Within r2SCAN ΔSCF on r2SCAN+rVV10 geometries, an N atom (bonded to 2 C and Zr, and to Si of the surface; one of 3 alike) of intact adsorbed Zr(NMe2)4 on bare β-Si3N4 (0001) surface (coverage 0.67 per nm²) (remark: its lab check passed, but had no case like this; the surface is metastable, as it has a lower form; partly dissociated, with a bond stretched by over 18%) is found to have a binding energy Eb of the nitrogen 1s level with respect to the vacuum level of the surface without adsorbates (calibrated to one measured line) of 404.64 eV, a XPS chemical shift of N 1s from the substrate component of 2.00 eV, a ΔBE_initial(N 1s) vs. substrate peak of 1.81 eV and a final-state contribution to the N 1s core-level shift relative to the substrate peak of 0.19 eV.
Within r2SCAN on HSE06 geometries, In on Ge's site next to N on Ge's site in diamond-cubic Ge [Fd-3m] (at the measured lattice, charge -1, spin 1/2, about C3v symmetry, nucleus: N with 3 Ge at 2.05 to 2.06 Å and 1 In at 2.32 Å, part of the defect, 2.05 Å from the atom with the most spin) (remark: the cell is far too small for this state; sensitive to the k-mesh) is found to have a ¹⁴N nuclear quadrupole coupling constant of -1.86 MHz and a N↑ − N↓ in the atom's Voronoi cell of 0.060 electrons.
Within DFT-HSE06, Al on La's site next to a vacancy of O in hexagonal La2O3 [P-3m1] (charge +1, spin 1/2, on the O site with 6 La at a mean 2.73 Å, about Cs symmetry, nucleus: La with 7 O at 2.38 to 2.70 Å, 6.15 Å from the atom with the most spin) is found to have a N↑ − N↓ in the atom's Voronoi cell of 0.001 electrons.
Ga on Ge's site next to Si on Ge's site in rutile GeO2 [P42/mnm] (charge -1) was studied in DFT-r2SCAN (remark: such values missed their lab check), where its initial-state O 1s BE shift vs. the perfect crystal (avg. of 2 atoms, 1.2 Å from defect center) equals -0.95 eV, its initial-state O 1s BE shift vs. the perfect crystal (avg. of 2 atoms, 2.3 Å from defect center) equals -0.44 eV, its initial-state O 1s BE shift vs. the perfect crystal (avg. of 2 atoms, 2.4 Å from defect center) equals -0.67 eV, its initial-state O 1s BE shift vs. the perfect crystal (avg. of 2 atoms, 3.0 Å from defect center) equals -0.36 eV, its initial-state O 1s BE shift vs. the perfect crystal (avg. of 2 atoms, 3.2 Å from defect center) equals -0.85 eV and its initial-state O 1s BE shift vs. the perfect crystal (avg. of 2 atoms, 3.6 Å from defect center) equals -0.24 eV.
MoH2(EtCp)2 adsorbed on Mo(110) precovered with 9.1 O per nm² (1.75 nm² cell) was studied in rev-vdW-DF2 (remark: this method missed its lab check on clean surfaces; an adsorbate's ring lies on the surface, and has nearly left its metal; it may split as it lands), where its ΔE_ads relative to the clean surface (positive = weaker adsorption) equals 1.22 eV.
Within DFT-PBEsol, randomly distributed Mg_Ti substitutional defects in TiSi2 (titanium silicide) [Fddd, No. 70] (11.9 per 100 lattice sites, or 36% of the Ti sites) is found to have a typical spacing from one magnesium atom to the closest other magnesium atom of 3.20 Å, a typical interatomic distance from magnesium to the closest titanium atom of 3.20 Å, a typical interatomic distance from magnesium to the closest silicon atom of 2.63 Å, a typical spacing from one titanium atom to the closest other titanium atom of 3.22 Å, a typical interatomic distance from titanium to the closest silicon atom of 2.54 Å and a typical spacing from one silicon atom to the closest other silicon atom of 2.51 Å.
Within RPBE//rev-vdW-DF2, Hf(CH3O)(MeCp) adsorbed on Hf/N-terminated HfN(100) (remark: the same calculation in rev-vdW-DF2 missed its lab check) is found to have a formation energy ΔEf with respect to solid hafnium and gaseous CH4, H2O and H2 of 6.37 eV.
Within HSE06 ΔSCF on r2SCAN geometries, an O atom (neighbours In at 2.06 Å (which has 5 O), Zn at 2.07 Å (4 O), In at 2.22 Å (6 O), In at 2.26 Å (5 O); 2.63 Å from the defect) at interstitial H (charge -1; as H on metal; nearest metals In at 1.8 Å, In at 2.3 Å, In at 2.5 Å, In at 3.1 Å and In at 3.1 Å) in amorphous InZnO_x (In/Zn = 5/1) (remark: not checked against measurements; a learned potential made the glass; usually not the lowest form at this charge; includes a lasting rearrangement of the glass; without the cell's charged background, about 0.2 eV higher per unit of positive charge) is found to have a XPS chemical shift ΔEb of the O 1s level relative to its mean in the defect-free film of -0.12 eV.
The etch step (*O)3Si(OH) + HCl(g) → (*O)2SiCl(OH) + *OH (HCl breaking the Si-O back bond) on amorphous SiO2 with 1.4 free OH per nm² (at the Si that starts bonded to O at 1.62, O at 1.63, O at 1.65 and O at 1.66 Å, whose 1.66 Å bond breaks, 1.45 nm² cell) was studied in HSE06-D3(BJ)//r2SCAN+rVV10 (remark: not checked against measurements; one patch of a glass that a learned potential made; one site of one small amorphous model; the surface is metastable, as it has a lower form), where its E_ads of the reactant (negative if bound) equals -0.39 eV and its energy change on forming the product from the separated reactants equals -1.47 eV.
thermal NiCl2–Si2Cl6–H2 ALD of NiSi onto a NiSi(010) slab terminated by both Ni and Si (axes b < a < c) (doses: 10 Pa for 2 s then 100 Pa for 10 s then 100 Pa for 10 s, with 5 s purges) was studied in a mean-field microkinetic model on optB88-vdW//rev-vdW-DF2 (worse than guessing on published processes) (remark: this model missed its lab check; growth may be false or begin too cold, as the functionals may put it too far downhill; growth from the precursor alone may be false; saturation is unsure, as dense layers rebuild the surface; self-limited growth, off the film's composition; the amount may depend on the film's assumed reach), where its net growth per cycle (GPC) of Ni at 400 °C equals 22 atoms/nm² and its net growth per cycle (GPC) of Si at 400 °C equals 13 atoms/nm².
Within rev-vdW-DF2//r2SCAN+rVV10, the reaction O-H* + SiMe3(OMe) → O-SiMe3* + MeOH (first ligand exchange) on hydroxylated monoclinic HfO2(-111), with 2.3 terminal OH and 2.3 bridging OH per nm² (1.31 nm² cell) (remark: r2SCAN+rVV10 missed its lab check on barriers; the barrier may be largely the molecule's release from another site; the path ends above the lowest product, and the step's own rise may be far lower; the saddle covers only part of the step) is found to have a max(Ej − Ei) over all states i and later states j of the reaction path, including the desorbed state of 1.17 eV.
Within a collision-limit estimate on PBE0-D3(BJ), the gas-phase reaction Co(OAc)3 → Co(OAc)2 + OAc (remark: not checked against measurements) is found to have a log10(k∞,max/s⁻¹) at 200 °C of 1.0.
A C atom (bonded to 3 H and N; one of 8 alike) of intact adsorbed Hf(NMe2)4 on C-type (bixbyite) In2O3(111) without adsorbates (coverage 0.56 per nm²) was studied in PBEsol ΔSCF on r2SCAN+rVV10 geometries (remark: not checked against measurements), where its C 1s core-level shift (CLS) vs. C bonded to 3 H and N in gas-phase TDMAH, averaged over 8 such atoms equals -0.09 eV.
The Ge–Zr complex (Ge_Al–Zr_Al) in corundum (Al2O3) (charge -1, spin 1/2, about C3 symmetry, nucleus: O with 3 Al at 1.82 to 1.92 Å and 1 Ge at 2.00 Å, 2.0 Å from the atom with the most spin, mean of 3 alike) was studied in DD-PBE0 on HSE06 geometries, where its isotropic part of the ¹⁷O hyperfine tensor equals -53.7 MHz, its ¹⁷O dipolar hyperfine coupling T (A∥ = a_iso + 2T) equals -11.2 MHz, its quadrupolar coupling constant χ of oxygen-17 equals -1.95 MHz and its N↑ − N↓ in the atom's Voronoi cell equals 0.068 electrons.
Ag on Zn's site next to interstitial H in wurtzite ZnO [P63mc] (charge +1, spin 1/2, about Cs symmetry, nucleus: Zn with 4 O at 1.94 to 2.01 Å, 3.03 Å from the atom with the most spin, mean of 2 alike) was studied in DFT-HSE06 (remark: sensitive to the k-mesh; the sign means little, as η is near 1), where its zinc-67 nuclear quadrupole coupling constant (NQCC) equals 9.72 MHz and its ηQ equals 0.98.
Within rev-vdW-DF2, the growth of solid Ti5Si3 from vapor-phase reactants (5 Ti(C6H6)2 + 9 SiH2I2 → Ti5Si3 + 10 C6H6↑ + 6 SiHI3↑ + 6 H2↑) (remark: this method missed its lab check, putting depositions too far uphill) is found to have a reaction energy (electronic) of -6.31 eV, a ΔG at 200 °C with each gas at 1 bar of -10.73 eV, a ΔG at 300 °C with each gas at 1 bar of -11.62 eV and a ΔG at 400 °C with each gas at 1 bar of -12.53 eV.